DFT results

* Σ3 (112)[1-10] symmetric tilt CSL boundary in CsCl-type RhAl with Rh substituted by Sn, substitutional at the most open Rh site, one solute per 0.87 nm²: r²SCAN (remark: not checked against measurements) segregation energy from substitutional solution in the RhAl bulk (negative when the solute is bound) -1.35 eV
* phosphorus substituted for rhodium at the coincidence interface of RhAl(110) and oxygen-terminated alpha-quartz SiO2(0001), one solute per 1.25 nm² of interface, lattice-matched at 10:6 surface cells with a 0° twist, mismatch strain of 0.9% and -1.1% taken up by SiO2: r²SCAN (remark: not checked against measurements; an idealized interface, with no sites tried inside the SiO2; the partner has distorted) E_seg,min (from a substitutional site in bulk RhAl, negative if bound) -6.40 eV